B3LYP-D4/C-PCM run on first transition state in the aqueous cleavage of the Si-O bond of Si(OH)2(O⁻)-OSiH3 (a cluster model of SiO2 in an alkali) by HF with H3O⁺, 3 further explicit waters, etchant at 1 mol/L, its parts already together, associative path; at this point: Si-F forms finished: interatomic distance r(Si-O) for the bond to the departing group = 1.648 angstrom, imag. freq. (abs. value) = 162 cm-1, length of the forming Si–F bond = 2.270 angstrom, attack angle relative to the bond to the leaving group = 178 degrees
r2SCAN+rVV10 run on fluorinated α-Al2O3(0001) with 15.3 F/nm², top Al atom (originally bonded to 3 O and 3 F) carrying 3 acac (the surface has 3 F fewer), 1.37 nm² surface cell (remark: a state may be metastable) finished: Bader charge q of the aluminum atom = 2.61 e, total net charge on the ligands (Bader) = -2.52 e, outward atomic displacement of Al = 5.03 angstrom, number of bonds anchoring the aluminum atom to the surface that remain = 0.0
DFT (r2SCAN) run on YAG (Y3Al5O12) [Ia-3d], W on Al's site, on the 16a site with 6 O neighbours at a mean 1.92 Å finished: QTAIM charge of the W atom with the defect in the +3 charge state = 3.23 e, QTAIM charge of the W atom with the defect in the +2 charge state = 2.87 e, QTAIM charge of the W atom with the defect in the +1 charge state = 2.44 e, QTAIM charge of the W atom with the defect in the 0 charge state = 1.96 e, QTAIM charge of the W atom with the defect in the -1 charge state = 1.70 e
r2SCAN+rVV10//rev-vdW-DF2 run on Mo(110) with adsorbed CCHCHCCHCC (remark: the same calculation in rev-vdW-DF2 missed its lab check) finished: formation energy ΔEf with respect to gaseous CH4 and H2 = 6.48 eV
r2SCAN + one-dimensional multiphonon theory with HSE06 coupling run on hexagonal GaN, Rh replacing Ga, spin magnetic moments of 1 and 2 μB in charge states +1 and 0, respectively (remark: from an extrapolated curve; such values missed their lab check badly, and real capture can be far faster) finished: σp (direct multiphonon, 300 K, q = 0) = 2.6e-16 cm²
optB88-vdW//rev-vdW-DF2 run on surface reaction Hf(NH2)Cl3_ads → Hf(NH2)Cl2_ads + Cl_ads on HfN(100), Hf/N termination (remark: the same calculation in rev-vdW-DF2 missed its lab check; the program warned about an electronic state) finished: activation barrier relative to the adsorbed reactant = 1.14 eV
r2SCAN+rVV10 run on OH-terminated α-cristobalite SiO2(101) bearing 4.9 single Si–OH groups per square nanometer, surface O atom (bonded to Si, and to In of the adsorbate; 0.4 Å below the adsorbate-free surface's top heavy atom) beside the adsorbed product of the step In-O-H* + HfCl4 → In-O-HfCl3* + HCl (earlier: InMe3 binds at O-H and loses Me as CH4, then H2O replaces the grafted group's Me with OH, releasing CH4 (twice)), surface coverage 0.61 nm⁻² (remark: the product may have lower forms) finished: r(O-Si) = 1.59 angstrom, bond length between surface O and adsorbate In = 1.99 angstrom
DFT (r2SCAN) run on monoclinic ZrO2 [P21/c, no. 14], interstitial Mo finished: QTAIM charge of the Mo atom with the defect in the +6 charge state = 2.69 e, QTAIM charge of the Mo atom with the defect in the +5 charge state = 2.44 e, QTAIM charge of the Mo atom with the defect in the +3 charge state = 1.87 e, QTAIM charge of the Mo atom with the defect in the +1 charge state = 1.20 e, QTAIM charge of the Mo atom with the defect in the 0 charge state = 0.90 e